## cubic yttrium sesquioxide, nitrogen-for-oxygen substitution, charge +2, spin 1/2, about C1 symmetry, nucleus: Y with 5 O at 2.20 to 2.27 Å and 1 N at 2.30 Å, 2.3 Å from the atom with the most spin
r2SCAN on HSE06 geometries results
Voronoi spin population of the atom: -0.006 electrons

## 4H-carborundum (P6₃mc), magnesium–hydrogen defect pair (Mg_{Si}–Hᵢ), 4H polytype, charge +1, spin 1, on the quasi-cubic site of Si, about Cs symmetry, nucleus: Si with 4 C at 1.85 to 1.88 Å, 1.85 Å from the atom with the most spin, mean of 2 alike
DD-PBE0 on HSE06 geometries results
Voronoi spin population of the atom: 0.000 electrons

## disilicon dinitride oxide (Cmc2₁), copper-for-silicon substitution, charge 0, spin 3/2, about C1 symmetry, nucleus: Si with 1 O at 1.61 Å and 3 N at 1.71 to 1.77 Å, 3.16 Å from the atom with the most spin
r2SCAN on HSE06 geometries results
Voronoi spin population of the atom: 0.003 electrons

## rutile tin(IV) oxide, oxygen interstitial, charge +1, spin 1/2, about C1 symmetry, nucleus: Sn with 6 O at 2.06 to 2.07 Å, 4.27 Å from the atom with the most spin
DD-PBE0 on HSE06 geometries results
Voronoi spin population of the atom: 0.000 electrons

## β-trisilicon tetranitride, aluminum–vacancy defect pair (Al_{Si}–Va_{N}), charge +1, spin 1/2, on the N site with 3 Si at a mean 1.73 Å, about Cs symmetry, nucleus: Si with 3 N at 1.69 Å, with the most spin, mean of 2 alike
DD-PBE0 on HSE06 geometries results
remark: this charge is never the stable one
Voronoi spin population of the atom: 0.267 electrons

## zinc-blende SiGe (F-43m), B on Ge's site next to interstitial H, an ordered alloy, charge -1, spin 1/2, about C3v symmetry, nucleus: Si with 1 B at 2.05 Å and 3 Ge at 2.40 to 2.44 Å, 4.05 Å from the atom with the most spin, mean of 3 alike
r2SCAN on HSE06 geometries results
remark: this charge is never the stable one; probably depends on the cell's size
Voronoi spin population of the atom: 0.009 electrons

## diamond cubic elemental silicon, indium–silicon defect pair (In_{Si}–Siᵢ), charge 0, spin 1/2, about Cs symmetry, nucleus: Si with 4 Si at 2.36 to 2.37 Å, 4.35 Å from the atom with the most spin, mean of 2 alike
HSE06 results
remark: probably depends on the cell's size
Voronoi spin population of the atom: 0.017 electrons
l = 0 projected spin population in the atom's PAW sphere: 0.006 electrons
N_p↑ − N_p↓ in the atom's PAW sphere: 0.004 electrons

## monoclinic HfO2 (P21/c), La on Hf's site, charge 0, spin 1/2, about C1 symmetry, nucleus: La with 7 O at 2.24 to 2.44 Å, part of the defect, 2.36 Å from the atom with the most spin
PBEsol on HSE06 geometries results
Voronoi spin population of the atom: 0.028 electrons

## α-quartz silicon(IV) oxide (P3₂21), fluorine–phosphorus defect pair (F_{O}–P_{Si}), charge -1, spin 1/2, about C1 symmetry, nucleus: Si with 4 O at 1.59 to 1.63 Å, 4.38 Å from the atom with the most spin
DD-PBE0 on HSE06 geometries results
remark: this charge is never the stable one
Voronoi spin population of the atom: 0.006 electrons

## ordered Hf₀.₅Zr₀.₅O₂ (Pc), copper-for-hafnium substitution, polar orthorhombic phase, Hf and Zr in alternate (001) planes, charge +2, spin 3/2, about C1 symmetry, nucleus: Cu with 4 O at 1.80 to 1.87 Å, part of the defect, 2.78 Å from the atom with the most spin
PBEsol on HSE06 geometries results
remark: a lower, rearranged state exists
Voronoi spin population of the atom: 0.021 electrons